Computed values

Cu on C's site in 3C-SiC in F-43m (charge +2, 1 unpaired electron, no free-carrier scattering, 1e20 defects/cm³) was studied in HSE06 (partly with r2SCAN force constants) + T-matrix and Boltzmann transport (remark: the same calculation in r2SCAN missed its lab check on dopants that give free carriers; the defect's scattering is probably a little low; leaves out scattering by the defect's spin or reorientation; may not be converged in the phonon mesh; rough, as its electronic state depends on the k-points), where its kL (T = 300 K, boundary scattering length 20 nm) equals 27.5 W/(m K), its kL (T = 300 K, boundary scattering length 100 nm) equals 53.5 W/(m K) and its kL (T = 300 K, boundary scattering length 1000 nm) equals 76.9 W/(m K).